Calculated properties

Mg$_{6}$PtIn$_{2}$ (No. 189) by r2SCAN => D(E$_{F}$) with spin-orbit interaction 0.35 per eV per atom
Th$_{2}$B$_{2}$C$_{3}$ (No. 58) by r2SCAN => principal component of the electric field gradient at the thorium site -12.6 ×10²¹ V/m², electric field gradient asymmetry η at the thorium nucleus 0.05, Th quadrupolar coupling magnitude 949 MHz, highest Th NQR frequency 285 MHz, principal component of the electric field gradient at the boron site 1.71 ×10²¹ V/m², electric field gradient asymmetry η at the boron nucleus 0.97